{"formula": "FeIrPt6(100)", "sg": "I4/mmm, no. 139", "case": "film 3.9 angstroms in thickness", "xc": "PBEsol+SOC", "density of states within about 0.2 eV of the Fermi energy [states/eV per atom]": 1.479, "maximum local spin moment [μB]": 3.073, "largest magnitude of the atomic orbital moment μL [μB]": 0.075}
{"formula": "ScPdNi4", "sg": "F-43m, no. 216", "case": "neutral Pd on the Ni site, 24-atom cell, chemical potentials of the pure elements", "xc": "TM", "remark": "doubtful: it includes the strain energy of another functional's geometry", "E_f [eV]": 0.12}
{"formula": "LaRu2Si2N(100)", "sg": "I4/mmm, no. 139", "case": "film 10.2 angstroms in thickness", "xc": "SCAN+rVV10", "workfunction [eV]": 4.35}
{"formula": "B4PAs2Sb", "sg": "R3m", "case": "(11-20) surface, 6.8 Å film", "xc": "DFT (PBEsol)", "specific surface energy [J m⁻²]": 1.46}